First-principles data

We ran HSE06 hybrid DFT on Pb2BrClF2 (P4mm, #99) and found that its calculated energy band gap is 4.02 eV.
When a Zn2BeTe3(0 1 0) slab (Cc, #9) (against: water) is calculated with band alignment in G0W0 (on r2SCAN's bands), the IP (G0W0) is 6.24 eV, the electron affinity χ at the G_0W_0 level is 3.04 eV, the G0W0 driving force for photocatalytic hydrogen evolution at pH 7 is 0.98 eV, the G0W0 driving force for oxygen evolution at pH 7 is 0.99 eV and the limiting overpotential available for splitting neutral water at the most stable facet from one-shot GW is 0.98 eV.
We ran r2SCAN meta-GGA on the (100) surface of UCoGa5 (P4/mmm) and found that its specific surface energy is 1.46 J/m^2.
We ran r2SCAN meta-GGA on an UPtGa(11-20) slab (P-62m, #189) and found that its specific surface energy is 1.44 J/m^2.
We ran r2SCAN+rVV10 on Hg2ZnS3 (Cc, #9) and found that its magnetic moment per atom is 0.00 μ_B/atom.
We ran r2SCAN+rVV10 on ScGeTe3 (R-3) and found that its formation energy is -0.77 eV atom⁻¹.
When the point defect Te_I in Rb3Bi2I6Br3 (P21/c, #14) is calculated with r2SCAN+rVV10, against HSE06's band edges, the deepest defect level measured from the nearest band edge is 1.38 eV, the EC − ED is 2.08 eV and the acceptor transition level of the dopant relative to the valence-band maximum is 1.38 eV.
When RbNa2SbSe4 (I-42m, #121) is calculated with HSEsol, the magnetic moment per atom is 0.00 μ_B/atom.
When HfNiAl (P-62m) is calculated with r2SCAN meta-GGA, the formation energy is -0.67 eV atom⁻¹.
When the (0001) surface of Y6Ni2Pt (P-62m) is calculated with RPBE, the H adsorption energy (RPBE) is -1.08 eV, the S adsorption energy (RPBE) is -3.546 eV and the RPBE adsorption energy difference E_ads(H) − E_ads(S) is 2.46 eV.
When the point defect Cr_Al in monoclinic aluminum orthoniobate is calculated with r2SCAN, against HSE06's band edges, the EC − ED is 3.02 eV and the deepest defect level measured from the nearest band edge is 2.10 eV.
When baddeleyite-type niobium(V) oxynitride is calculated with G0W0 from r2SCAN (with r2SCAN's spin-orbit coupling added), the calculated direct bandgap Eg,dir (G0W0 with SOC) is 2.66 eV and the calculated minimum direct gap minus fundamental gap from G0W0 with spin-orbit coupling is 0.17 eV.